Calculated properties

compound & symmetry & system & functional & remark & result \\
\hline
tetragonal BeCu2Br4 & I-42m & (100)-oriented surface, 14.0 Å film & SCAN+rVV10 & - & calculated smallest direct gap 2.399 eV \\
tetragonal SrRh2Sn2 & P4/nmm & (100)-oriented surface, 9.0 Å film & LDA & - & work function 4.1 eV \\
tetragonal BaMgAl3 & I-4m2 & In_{Mg}, 1 in 9 & HSE06 & - & density of states within about 0.4 eV of the Fermi level 0.275 states/eV per atom \\
alpha-FeSO4 & - & v_{Fe}^{0}, 36-atom cell & HISS & - & net spin moment of the cell 22 μB; largest spin moment on one atom 4.302 μB \\
CdZnSi2As4 & I-4 & - & PET-MAD-S 1.6+D3(BJ) (machine-learned potential) & - & formation energy -0.2 eV per atom \\
Sr2Pt5Ag5 & Pmmm & Al substituting for Pt (next to 5 Ag and 3 Pt), 1 in 10 & HSE06 & doubtful: it includes the strain energy of another functional's geometry & substitution energy -0.9 eV \\
AgRh5Se8 & F-43m & Te substituting for Se (next to 4 Rh), 12.5% Te & r2SCAN & - & lattice constant a 10.53 Å; mean distance from the doped site to its 4 nearest neighbours 2.613 Å; change in volume per atom 2.599 % \\
tetragonal RbKMn2F6 & I-42m & - & r2SCAN & not the ground state; doubtful: it includes the strain energy of another functional's geometry & formation energy -3.0 eV per atom \\
tetragonal VMn5Ga4 & P4/mmm & (101)-oriented surface, 11.1 Å film & r2SCAN & doubtful & work function 4.1 eV \\
hexagonal CoMoAs2 & P6_3/mmc & (10-10)-oriented surface, 8.9 Å film & r2SCAN & - & work function 4.8 eV \\
Sr2Cu4ZnSi3 & P-4m2 & - & r2SCAN & - & density of states within about 0.4 eV of the Fermi level 0.398 states/eV per atom \\
CsRbInBr5 & Pmmm & - & B3LYP & - & calculated band gap 3.2 eV \\